{"compound": "gaseous MoO2H2", "system": "name: dihydridodioxomolybdenum", "method": "G0W0@ωB97X-D3(BJ)//ωB97X-D3(BJ)", "remark": "not checked against measurements", "binding energy of occupied level 1 counted down from the HOMO, degenerate levels counted once [eV]": 12.0, "binding energy of occupied level 2 counted down from the HOMO, degenerate levels counted once [eV]": 12.1, "binding energy of occupied level 3 counted down from the HOMO, degenerate levels counted once [eV]": 12.8, "binding energy of occupied level 4 counted down from the HOMO, degenerate levels counted once [eV]": 13.7, "binding energy of occupied level 5 counted down from the HOMO, degenerate levels counted once [eV]": 14.2, "binding energy of occupied level 6 counted down from the HOMO, degenerate levels counted once [eV]": 14.3}
{"compound": "gaseous GeMe3(NH2)", "system": "name: aminotrimethylgermane", "method": "G0W0@ωB97X-D3(BJ)//ωB97X-D3(BJ)", "binding energy of occupied level 1 counted down from the HOMO, degenerate levels counted once [eV]": 9.3, "binding energy of occupied level 2 counted down from the HOMO, degenerate levels counted once [eV]": 10.7, "binding energy of occupied level 3 counted down from the HOMO, degenerate levels counted once [eV]": 10.9, "binding energy of occupied level 4 counted down from the HOMO, degenerate levels counted once [eV]": 12.3, "binding energy of occupied level 5 counted down from the HOMO, degenerate levels counted once [eV]": 13.8, "binding energy of occupied level 6 counted down from the HOMO, degenerate levels counted once [eV]": 14.3}
{"compound": "gaseous SiCl2(CO)", "system": "name: carbonyldichlorosilicon", "method": "G0W0@ωB97X-D3(BJ)//ωB97X-D3(BJ)", "binding energy of occupied level 1 counted down from the HOMO, degenerate levels counted once [eV]": 9.7, "binding energy of occupied level 2 counted down from the HOMO, degenerate levels counted once [eV]": 11.5, "binding energy of occupied level 3 counted down from the HOMO, degenerate levels counted once [eV]": 12.0, "binding energy of occupied level 4 counted down from the HOMO, degenerate levels counted once [eV]": 12.4, "binding energy of occupied level 5 counted down from the HOMO, degenerate levels counted once [eV]": 13.0, "binding energy of occupied level 6 counted down from the HOMO, degenerate levels counted once [eV]": 13.9}
{"compound": "gaseous TiCl3(hmds)", "system": "name: (bis(trimethylsilyl)amido)trichlorotitanium", "method": "G0W0@ωB97X-D3(BJ)//ωB97X-D3(BJ)", "remark": "not checked against measurements", "binding energy of occupied level 1 counted down from the HOMO, degenerate levels counted once [eV]": 9.9, "binding energy of occupied level 2 counted down from the HOMO, degenerate levels counted once [eV]": 11.0, "binding energy of occupied level 3 counted down from the HOMO, degenerate levels counted once [eV]": 11.1, "binding energy of occupied level 4 counted down from the HOMO, degenerate levels counted once [eV]": 11.3, "binding energy of occupied level 5 counted down from the HOMO, degenerate levels counted once [eV]": 11.4, "binding energy of occupied level 6 counted down from the HOMO, degenerate levels counted once [eV]": 12.0}
{"compound": "gaseous AlH3(CO)", "system": "name: carbonyltrihydridoaluminium", "method": "G0W0@ωB97X-D3(BJ)//ωB97X-D3(BJ)", "binding energy of occupied level 1 counted down from the HOMO, degenerate levels counted once [eV]": 11.1}
{"compound": "gaseous MoBr2(CO)4", "system": "name: dibromotetracarbonylmolybdenum", "method": "G0W0@ωB97X-D3(BJ)//ωB97X-D3(BJ)", "remark": "not checked against measurements", "binding energy of occupied level 1 counted down from the HOMO, degenerate levels counted once [eV]": 8.2, "binding energy of occupied level 2 counted down from the HOMO, degenerate levels counted once [eV]": 8.8, "binding energy of occupied level 3 counted down from the HOMO, degenerate levels counted once [eV]": 9.4, "binding energy of occupied level 4 counted down from the HOMO, degenerate levels counted once [eV]": 9.8, "binding energy of occupied level 5 counted down from the HOMO, degenerate levels counted once [eV]": 10.3, "binding energy of occupied level 6 counted down from the HOMO, degenerate levels counted once [eV]": 10.6}
{"compound": "gaseous Ta(NMe2)5", "system": "name: pentakis(dimethylamido)tantalum (PDMAT)", "method": "G0W0@ωB97X-D3(BJ)//ωB97X-D3(BJ)", "remark": "not checked against measurements", "binding energy of occupied level 1 counted down from the HOMO, degenerate levels counted once [eV]": 7.4, "binding energy of occupied level 2 counted down from the HOMO, degenerate levels counted once [eV]": 8.2, "binding energy of occupied level 3 counted down from the HOMO, degenerate levels counted once [eV]": 8.5, "binding energy of occupied level 4 counted down from the HOMO, degenerate levels counted once [eV]": 10.2, "binding energy of occupied level 5 counted down from the HOMO, degenerate levels counted once [eV]": 10.7, "binding energy of occupied level 6 counted down from the HOMO, degenerate levels counted once [eV]": 11.6}
{"compound": "gaseous InF(OH)", "system": "name: fluoro(hydroxo)indium", "method": "G0W0@ωB97X-D3(BJ)//ωB97X-D3(BJ)", "remark": "not checked against measurements", "binding energy of occupied level 1 counted down from the HOMO, degenerate levels counted once [eV]": 9.3, "binding energy of occupied level 2 counted down from the HOMO, degenerate levels counted once [eV]": 11.6, "binding energy of occupied level 3 counted down from the HOMO, degenerate levels counted once [eV]": 11.9, "binding energy of occupied level 4 counted down from the HOMO, degenerate levels counted once [eV]": 13.2, "binding energy of occupied level 5 counted down from the HOMO, degenerate levels counted once [eV]": 13.4, "binding energy of occupied level 6 counted down from the HOMO, degenerate levels counted once [eV]": 13.9}
{"compound": "gaseous PbCl3", "system": "name: lead trichloride", "method": "G0W0@ωB97X-D3(BJ)//ωB97X-D3(BJ)", "remark": "not checked against measurements", "binding energy of occupied level 1 counted down from the HOMO, degenerate levels counted once [eV]": 10.2, "binding energy of occupied level 2 counted down from the HOMO, degenerate levels counted once [eV]": 11.9, "binding energy of occupied level 3 counted down from the HOMO, degenerate levels counted once [eV]": 12.2, "binding energy of occupied level 4 counted down from the HOMO, degenerate levels counted once [eV]": 12.4, "binding energy of occupied level 5 counted down from the HOMO, degenerate levels counted once [eV]": 12.7, "binding energy of occupied level 6 counted down from the HOMO, degenerate levels counted once [eV]": 12.9}
{"compound": "gaseous Zn(vinyl)2", "system": "name: divinylzinc", "method": "G0W0@ωB97X-D3(BJ)//ωB97X-D3(BJ)", "binding energy of occupied level 1 counted down from the HOMO, degenerate levels counted once [eV]": 9.8}
{"compound": "gaseous HfOBr", "system": "name: bromooxohafnium", "method": "G0W0@ωB97X-D3(BJ)//ωB97X-D3(BJ)", "remark": "not checked against measurements", "binding energy of occupied level 1 counted down from the HOMO, degenerate levels counted once [eV]": 7.9, "binding energy of occupied level 2 counted down from the HOMO, degenerate levels counted once [eV]": 10.7, "binding energy of occupied level 3 counted down from the HOMO, degenerate levels counted once [eV]": 11.1, "binding energy of occupied level 4 counted down from the HOMO, degenerate levels counted once [eV]": 11.6, "binding energy of occupied level 5 counted down from the HOMO, degenerate levels counted once [eV]": 11.7, "binding energy of occupied level 6 counted down from the HOMO, degenerate levels counted once [eV]": 12.4}
{"compound": "gaseous SnH2F", "system": "name: fluorodihydridotin", "method": "G0W0@ωB97X-D3(BJ)//ωB97X-D3(BJ)", "remark": "not checked against measurements", "binding energy of occupied level 1 counted down from the HOMO, degenerate levels counted once [eV]": 9.2, "binding energy of occupied level 2 counted down from the HOMO, degenerate levels counted once [eV]": 11.9, "binding energy of occupied level 3 counted down from the HOMO, degenerate levels counted once [eV]": 12.4, "binding energy of occupied level 4 counted down from the HOMO, degenerate levels counted once [eV]": 13.8, "binding energy of occupied level 5 counted down from the HOMO, degenerate levels counted once [eV]": 13.9, "binding energy of occupied level 6 counted down from the HOMO, degenerate levels counted once [eV]": 14.2}
{"compound": "gaseous n-Si4H10", "system": "name: tetrasilane", "method": "G0W0@ωB97X-D3(BJ)//ωB97X-D3(BJ)", "binding energy of occupied level 1 counted down from the HOMO, degenerate levels counted once [eV]": 10.0, "binding energy of occupied level 2 counted down from the HOMO, degenerate levels counted once [eV]": 10.5, "binding energy of occupied level 3 counted down from the HOMO, degenerate levels counted once [eV]": 11.4, "binding energy of occupied level 4 counted down from the HOMO, degenerate levels counted once [eV]": 12.3, "binding energy of occupied level 5 counted down from the HOMO, degenerate levels counted once [eV]": 12.7, "binding energy of occupied level 6 counted down from the HOMO, degenerate levels counted once [eV]": 13.1}
{"compound": "gaseous Ru(CO)4", "system": "name: tetracarbonylruthenium", "method": "G0W0@ωB97X-D3(BJ)//ωB97X-D3(BJ)", "remark": "not checked against measurements", "binding energy of occupied level 1 counted down from the HOMO, degenerate levels counted once [eV]": 8.1, "binding energy of occupied level 2 counted down from the HOMO, degenerate levels counted once [eV]": 8.3, "binding energy of occupied level 3 counted down from the HOMO, degenerate levels counted once [eV]": 9.2, "binding energy of occupied level 4 counted down from the HOMO, degenerate levels counted once [eV]": 10.1, "binding energy of occupied level 5 counted down from the HOMO, degenerate levels counted once [eV]": 14.5, "binding energy of occupied level 6 counted down from the HOMO, degenerate levels counted once [eV]": 15.7}
{"compound": "gaseous WOBr2", "system": "name: dibromooxotungsten", "method": "G0W0@ωB97X-D3(BJ)//ωB97X-D3(BJ)", "remark": "not checked against measurements; a ground state's spin is unsure", "binding energy of occupied level 1 counted down from the HOMO, degenerate levels counted once [eV]": 8.6, "binding energy of occupied level 2 counted down from the HOMO, degenerate levels counted once [eV]": 9.9, "binding energy of occupied level 3 counted down from the HOMO, degenerate levels counted once [eV]": 11.3, "binding energy of occupied level 4 counted down from the HOMO, degenerate levels counted once [eV]": 11.5, "binding energy of occupied level 5 counted down from the HOMO, degenerate levels counted once [eV]": 11.7, "binding energy of occupied level 6 counted down from the HOMO, degenerate levels counted once [eV]": 11.7}
{"compound": "gaseous Cu(acac)(CNMe)", "system": "name: (acetylacetonato)(methyl isocyanide)copper", "method": "G0W0@ωB97X-D3(BJ)//ωB97X-D3(BJ)", "remark": "not checked against measurements", "binding energy of occupied level 1 counted down from the HOMO, degenerate levels counted once [eV]": 7.5, "binding energy of occupied level 2 counted down from the HOMO, degenerate levels counted once [eV]": 7.8, "binding energy of occupied level 3 counted down from the HOMO, degenerate levels counted once [eV]": 8.2, "binding energy of occupied level 4 counted down from the HOMO, degenerate levels counted once [eV]": 8.8, "binding energy of occupied level 5 counted down from the HOMO, degenerate levels counted once [eV]": 9.0, "binding energy of occupied level 6 counted down from the HOMO, degenerate levels counted once [eV]": 9.8}
{"compound": "gaseous Me2SO2", "system": "name: dimethyl sulfone", "method": "G0W0@ωB97X-D3(BJ)//ωB97X-D3(BJ)", "binding energy of occupied level 1 counted down from the HOMO, degenerate levels counted once [eV]": 11.1, "binding energy of occupied level 2 counted down from the HOMO, degenerate levels counted once [eV]": 11.4, "binding energy of occupied level 3 counted down from the HOMO, degenerate levels counted once [eV]": 12.0, "binding energy of occupied level 4 counted down from the HOMO, degenerate levels counted once [eV]": 12.4, "binding energy of occupied level 5 counted down from the HOMO, degenerate levels counted once [eV]": 14.8, "binding energy of occupied level 6 counted down from the HOMO, degenerate levels counted once [eV]": 14.9}
{"compound": "gaseous TiCl3(NMe2)", "system": "name: trichloro(dimethylamido)titanium", "method": "G0W0@ωB97X-D3(BJ)//ωB97X-D3(BJ)", "remark": "not checked against measurements", "binding energy of occupied level 1 counted down from the HOMO, degenerate levels counted once [eV]": 9.8, "binding energy of occupied level 2 counted down from the HOMO, degenerate levels counted once [eV]": 11.3, "binding energy of occupied level 3 counted down from the HOMO, degenerate levels counted once [eV]": 11.7, "binding energy of occupied level 4 counted down from the HOMO, degenerate levels counted once [eV]": 12.2, "binding energy of occupied level 5 counted down from the HOMO, degenerate levels counted once [eV]": 12.4, "binding energy of occupied level 6 counted down from the HOMO, degenerate levels counted once [eV]": 12.7}
{"compound": "gaseous Ta(NtBu)F2", "system": "name: (tert-butylimido)difluorotantalum", "method": "G0W0@ωB97X-D3(BJ)//ωB97X-D3(BJ)", "remark": "not checked against measurements", "binding energy of occupied level 1 counted down from the HOMO, degenerate levels counted once [eV]": 8.4, "binding energy of occupied level 2 counted down from the HOMO, degenerate levels counted once [eV]": 9.5, "binding energy of occupied level 3 counted down from the HOMO, degenerate levels counted once [eV]": 9.9, "binding energy of occupied level 4 counted down from the HOMO, degenerate levels counted once [eV]": 12.3, "binding energy of occupied level 5 counted down from the HOMO, degenerate levels counted once [eV]": 12.6, "binding energy of occupied level 6 counted down from the HOMO, degenerate levels counted once [eV]": 13.2}
{"compound": "gaseous Fe(C4H6)(CO)2", "system": "name: (butadiene)dicarbonyliron", "method": "G0W0@ωB97X-D3(BJ)//ωB97X-D3(BJ)", "remark": "not checked against measurements; a ground state's spin is unsure", "binding energy of occupied level 1 counted down from the HOMO, degenerate levels counted once [eV]": 7.4, "binding energy of occupied level 2 counted down from the HOMO, degenerate levels counted once [eV]": 7.6, "binding energy of occupied level 3 counted down from the HOMO, degenerate levels counted once [eV]": 7.9, "binding energy of occupied level 4 counted down from the HOMO, degenerate levels counted once [eV]": 8.3, "binding energy of occupied level 5 counted down from the HOMO, degenerate levels counted once [eV]": 8.8, "binding energy of occupied level 6 counted down from the HOMO, degenerate levels counted once [eV]": 8.9}
{"compound": "gaseous PCl2(NEt2)", "system": "name: dichloro(diethylamino)phosphine", "method": "G0W0@ωB97X-D3(BJ)//ωB97X-D3(BJ)", "binding energy of occupied level 1 counted down from the HOMO, degenerate levels counted once [eV]": 9.4, "binding energy of occupied level 2 counted down from the HOMO, degenerate levels counted once [eV]": 9.8, "binding energy of occupied level 3 counted down from the HOMO, degenerate levels counted once [eV]": 11.1, "binding energy of occupied level 4 counted down from the HOMO, degenerate levels counted once [eV]": 11.7, "binding energy of occupied level 5 counted down from the HOMO, degenerate levels counted once [eV]": 11.9, "binding energy of occupied level 6 counted down from the HOMO, degenerate levels counted once [eV]": 12.5}
{"compound": "gaseous CMe", "system": "name: methylcarbon", "method": "G0W0@ωB97X-D3(BJ)//ωB97X-D3(BJ)", "remark": "not checked against measurements", "binding energy of occupied level 1 counted down from the HOMO, degenerate levels counted once [eV]": 8.9, "binding energy of occupied level 2 counted down from the HOMO, degenerate levels counted once [eV]": 10.7, "binding energy of occupied level 3 counted down from the HOMO, degenerate levels counted once [eV]": 11.5, "binding energy of occupied level 4 counted down from the HOMO, degenerate levels counted once [eV]": 15.5, "binding energy of occupied level 5 counted down from the HOMO, degenerate levels counted once [eV]": 16.1, "binding energy of occupied level 6 counted down from the HOMO, degenerate levels counted once [eV]": 18.0}
{"compound": "gaseous HNMe2", "system": "name: dimethylamine", "method": "G0W0@ωB97X-D3(BJ)//ωB97X-D3(BJ)", "binding energy of occupied level 1 counted down from the HOMO, degenerate levels counted once [eV]": 9.1, "binding energy of occupied level 2 counted down from the HOMO, degenerate levels counted once [eV]": 13.2, "binding energy of occupied level 3 counted down from the HOMO, degenerate levels counted once [eV]": 13.3, "binding energy of occupied level 4 counted down from the HOMO, degenerate levels counted once [eV]": 14.0, "binding energy of occupied level 5 counted down from the HOMO, degenerate levels counted once [eV]": 15.2, "binding energy of occupied level 6 counted down from the HOMO, degenerate levels counted once [eV]": 15.6}
{"compound": "gaseous In(C5Me5)Me2", "system": "name: dimethyl(pentamethylcyclopentadienyl)indium", "method": "G0W0@ωB97X-D3(BJ)//ωB97X-D3(BJ)", "binding energy of occupied level 1 counted down from the HOMO, degenerate levels counted once [eV]": 7.3}